First-principles data

| compound | space group | case | functional | remark | result |
|---|---|---|---|---|---|
| reaction Rh(EtCp)(chd)* → Rh(cyclo[CH2CHCHCHCHCH])(EtCp)* + H* on Rh(211) | - | chd: 1,3-cyclohexadiene | RPBE//rev-vdW-DF2 | further bonds break past the saddle | energy barrier for the surface reaction from the adsorbed initial state 0.62 eV; E_a,app (from the gas-phase reactant) 0.18 eV |
| hydroxylated (-111) surface of monoclinic HfO2 with 2.3 terminal and 2.3 bridging OH groups per nm² | - | Hf atom (in C3H9HfNO; bonded to N and O, and to 3 O of the surface) of the adsorbed product of the step (O)2Hf(NEtMe)2* + H2O → (O)2Hf(NEtMe)(OH)* + HNEtMe (earlier: Hf(NEtMe)4 binds at O-H and loses NEtMe as HNEtMe, then the grafted group loses NEtMe as HNEtMe to another O-H), adsorbed at a surface density of 0.76 × 10¹⁴ per cm² | r2SCAN+rVV10 | the product may have lower forms | Hf–N bond length 2.02 Å; Hf–O bond length 2.13 Å; minimum Hf–O bond distance to the substrate 1.91 Å; longest Hf–O bond length to the surface 2.26 Å; Δz above the uppermost heavy atom of the adsorbate-free surface 0.4 Å |
| clean amorphous InGaZnO4 surface | - | C atom (in C2H5O; bonded to 2 H, O and C) of reacted Si(OEt)4 (split into C6H15O3Si (on O and Zn) and C2H5O (on Zn)), adsorbed at a surface density of 0.86 × 10¹⁴ per cm² | r2SCAN ΔSCF on r2SCAN+rVV10 geometries | not checked against measurements; one small patch, and a learned potential made the glass; other products may be lower | core-level C 1s binding-energy shift (relative to C bonded to 2 H, O and C in gaseous Si(OEt)4) -0.13 eV; initial-state part of the C 1s shift (relative to C bonded to 2 H, O and C in gaseous Si(OEt)4) 0.95 eV; final-state (screening) part of the C 1s shift (relative to C bonded to 2 H, O and C in gaseous Si(OEt)4) -1.08 eV |
| hexagonal La2O3 | No. 164 | Ge substitutional on La, charge +1, atom: O with 1 Ge at 1.78 Å and 3 La at 2.59 to 2.80 Å, 1.8 Å from the defect | r2SCAN ΔSCF | such values missed their lab check | O 1s core-level shift relative to the same site in the perfect crystal 1.30 eV; O 1s XPS chemical shift vs. the mean of all oxygen sites in the defect-free crystal 1.43 eV; O 1s initial-state CLS vs. the equivalent site in defect-free bulk 1.06 eV; core-hole screening component of the oxygen 1s XPS chemical shift vs. the same crystallographic site in the defect-free crystal 0.24 eV |